Simulation summary

- amorphous InGaZnO4 (cooled at 3 K/ps), Ga atom (bonded to 4 O; 3.39 Å from the defect) at an O vacancy (charge +2; the missing O was bonded to 2 In, 1 Ga and 1 Zn; nearest metals In at 2.4 Å, In at 2.5 Å, Zn at 2.5 Å, Ga at 2.9 Å and Ga at 3.4 Å): r²SCAN (remark: not checked against measurements; a learned potential made the glass; without the cell's charged background, about 0.2 eV higher per unit of positive charge; with the core hole its sign may differ) initial-state Ga 1s core-level binding energy shift relative to the Ga average in the defect-free film 0.03 eV, initial-state chemical shift of the Ga 1s XPS binding energy from the same atom's defect-free value 0.03 eV
- amorphous In-Ga-Zn oxide (In:Ga:Zn = 1:3:2), Ga atom (neighbours O at 1.83, 1.89 and 1.93 Å; H at 1.55 Å; nearest metal Ga at 3.11 Å; 1.55 Å from the defect) at an O vacancy holding one H (charge -1; as H on metal; the missing O was bonded to 3 Ga; nearest metals Ga at 1.4 Å, In at 2.1 Å, Zn at 2.4 Å, Ga at 3.3 Å and Ga at 3.4 Å): r²SCAN (remark: not checked against measurements; a learned potential made the glass; metals trap two of the electrons, and in HSE06 such forms are almost never as stable as charge +1; without the cell's charged background, about 0.2 eV higher per unit of positive charge; with the core hole its sign may differ) initial-state Ga 1s core-level binding energy shift relative to the Ga average in the defect-free film -0.14 eV, initial-state chemical shift of the Ga 1s XPS binding energy from the same atom's defect-free value -0.23 eV